Simulation summary

rhombohedral CaZnHf₂O₆ (R-3) was studied in DFT (r2SCAN), where its crystallographic density Dx equals 7.43 g/cm3, its energy above the lowest-energy combination of other phases equals 91 meV per atom and its cohesive energy Ec equals 6.54 eV per atom.

YTaN2 (P63/mmc) was studied in r2SCAN+rVV10, where its crystallographic density Dx equals 10.33 g/cm3, its energy above the lowest-energy combination of other phases equals 14 meV per atom, its cohesive energy Ec equals 7.29 eV per atom and its N(EF) equals 0.02 per eV per atom.

trigonal YB₂C₄ (P3₁21) was studied in DFT (r2SCAN), where its crystallographic density Dx equals 3.43 g/cm3, its cohesive energy Ec equals 7.02 eV per atom and its N(EF) equals 0.174 per eV per atom.

Within DFT (r2SCAN), tetragonal BeZnGe₂As₄ (I-4) is found to have a crystallographic density Dx of 5.10 g/cm3, an energy above the lowest-energy combination of other phases of 9 meV per atom and a cohesive energy Ec of 3.29 eV per atom.

Within DFT (r2SCAN), orthorhombic Mo₅B₆ (Cmmm) is found to have a crystallographic density Dx of 8.34 g/cm3, an energy above the lowest-energy combination of other phases of 46 meV per atom, a cohesive energy Ec of 6.39 eV per atom and a N(EF) of 0.40 per eV per atom.

Within DFT (r2SCAN), monoclinic BiScHf₂O₈ (P2) is found to have a crystallographic density Dx of 8.24 g/cm3.

Within DFT (r2SCAN), orthorhombic Nb₂PS (Imm2) is found to have a crystallographic density Dx of 6.55 g/cm3, an energy above the lowest-energy combination of other phases of 33 meV per atom, a cohesive energy Ec of 5.93 eV per atom and a N(EF) of 0.39 per eV per atom.

hexagonal Hf₆NiAlSb (P-6) was studied in DFT (r2SCAN), where its crystallographic density Dx equals 11.80 g/cm3, its cohesive energy Ec equals 5.90 eV per atom and its N(EF) equals 0.599 per eV per atom.

Within r2SCAN+rVV10, tetragonal Mg₄HgAl₂Te₈ (I-4m2) is found to have a crystallographic density Dx of 4.62 g/cm3, an energy above the lowest-energy combination of other phases of 35 meV per atom and a cohesive energy Ec of 3.09 eV per atom.

Within DFT (r2SCAN), perovskite Ti₃AlN is found to have a crystallographic density Dx of 4.41 g/cm3, an energy above the lowest-energy combination of other phases of 54 meV per atom, a cohesive energy Ec of 5.52 eV per atom and a N(EF) of 0.78 per eV per atom.

hexagonal V₂WC₃ (P6₃/mmc) was studied in DFT (r2SCAN), where its crystallographic density Dx equals 9.50 g/cm3, its energy above the lowest-energy combination of other phases equals 119 meV per atom, its cohesive energy Ec equals 7.03 eV per atom and its N(EF) equals 0.42 per eV per atom.

orthorhombic V₅CuB₆ (Amm2) was studied in DFT (r2SCAN), where its crystallographic density Dx equals 5.95 g/cm3, its energy above the lowest-energy combination of other phases equals 87 meV per atom, its cohesive energy Ec equals 6.10 eV per atom and its N(EF) equals 0.49 per eV per atom.

Within DFT (r2SCAN), triclinic InGa₃O₆ (P-1) is found to have a crystallographic density Dx of 6.13 g/cm3, an energy above the lowest-energy combination of other phases of 12 meV per atom and a cohesive energy Ec of 4.81 eV per atom.

Within DFT (r2SCAN), tetragonal Y₃MgOs₂Ir₂ (P4/mmm) is found to have a crystallographic density Dx of 11.53 g/cm3, an energy above the lowest-energy combination of other phases of 309 meV per atom, a cohesive energy Ec of 5.88 eV per atom and a N(EF) of 0.32 per eV per atom.

tetragonal YPa₂C₃ (I4/mmm) was studied in DFT (r2SCAN), where its crystallographic density Dx equals 9.84 g/cm3, its energy above the lowest-energy combination of other phases equals 36 meV per atom, its cohesive energy Ec equals 7.16 eV per atom and its N(EF) equals 0.62 per eV per atom.

Within DFT (r2SCAN), orthorhombic TaW₂ReB₂ (Fmm2) is found to have a crystallographic density Dx of 16.93 g/cm3, a cohesive energy Ec of 7.68 eV per atom and a N(EF) of 0.549 per eV per atom.